Calculated properties

Formula  Symmetry  Functional  Result
Se4 Sr5 Te1  #71  DFT-r2SCAN  enthalpy of formation -2.30 eV per atom
Sn4N4At3Br  Fmm2  r2SCAN+D3(BJ)  crystallographic density Dx 7.034 g/cm³; avg. NN distance rNN 2.401 Å; a-axis lattice constant 7.460 Å; b lattice parameter 8.220 Å; c lattice constant 19.11 Å; average Sn-site bond length (4 nearest neighbors) 2.181 Å
CaCu2O3  Cmmm  DFT-PBEsol  enthalpy of formation -1.39 eV per atom
Br1 Co1 O6 Sr1  #149  DFT-r2SCAN  lowest ω_opt(Γ) (< 0 if imaginary) 126.5 cm^-1